{"compound": "adsorbate-free In2O3(111) in the bixbyite structure", "system": "O atom (bonded to O and In of the surface) of adsorbed atomic O, coverage = 0.56/nm2", "method": "r²SCAN on r²SCAN+rVV10 geometries", "remark": "a bond of the surface opens", "atoms-in-molecules (AIM) charge on O in the ground state [e]": -0.59, "Bader charge on core-ionised O, counting the hole's positive charge [e]": -0.32, "core-hole-induced increase in the adsorbate's Bader electron count (overestimates CT)": 0.73}
{"compound": "GaAs(100)-(2×2), ending in As dimers with one H each", "system": "C atom (in C5H16NSi, which has no bond to the surface; bonded to 3 H and N; one of 2 alike) of reacted SiMe3(NMe2) (turned into C5H16NSi (with H from the slab, with no bond to the surface)), coverage = 0.78/nm2", "method": "PBEsol ΔSCF on r²SCAN+rVV10 geometries", "remark": "not checked against measurements; other products may be lower", "C 1s binding energy shift vs. C bound to 3 H and N in gas-phase DMATMS [eV]": 0.46}